Calculated properties

r²SCAN gives the Sr-Mg-Ga compound SrMg$_{6}$Ga$_{4}$ in P-6m2 a Ga 4s orbital occupancy per atom of 1.6, a centroid of the occupied Ga 4s PDOS (E$_{F}$ = 0) of -6.34 eV, a Ga 4p orbital occupancy per atom of 3.4 and a centroid of the occupied Ga 4p PDOS (E$_{F}$ = 0) of -2.33 eV.

r2SCAN+rVV10 predicts that the niobium molybdenum sulfide Nb$_{4}$MoS$_{10}$ in R3m has a Nb 4d orbital occupancy per atom of 4.0, a Mo 4d orbital occupancy per atom of 5.1, a centroid of the occupied Mo 4d PDOS (E$_{F}$ = 0) of -3.40 eV, a S 3p orbital occupancy per atom of 4.4 and a centroid of the occupied S 3p PDOS (E$_{F}$ = 0) of -3.29 eV.

r²SCAN predicts that the Y-Rh-Ir compound Y$_{2}$RhIr$_{3}$ in R-3m has an Y 4d orbital occupancy per atom of 2.1, a centroid of the occupied Y 4d PDOS (E$_{F}$ = 0) of -2.89 eV, a Rh 4d orbital occupancy per atom of 8.3, a centroid of the occupied Rh 4d PDOS (E$_{F}$ = 0) of -2.75 eV, an Ir 5d orbital occupancy per atom of 8.0 and a centroid of the occupied Ir 5d PDOS (E$_{F}$ = 0) of -3.00 eV.

r²SCAN predicts that the Y-Ni-Ga compound Y$_{2}$Ni$_{15}$Ga$_{2}$ in R-3m has an Y 4d orbital occupancy per atom of 2.3, a centroid of the occupied Y 4d PDOS (E$_{F}$ = 0) of -2.81 eV, a Ni 3d orbital occupancy per atom of 8.8, a centroid of the occupied Ni 3d PDOS (E$_{F}$ = 0) of -2.06 eV, a Ga 4s orbital occupancy per atom of 1.3 and a centroid of the occupied Ga 4s PDOS (E$_{F}$ = 0) of -7.55 eV.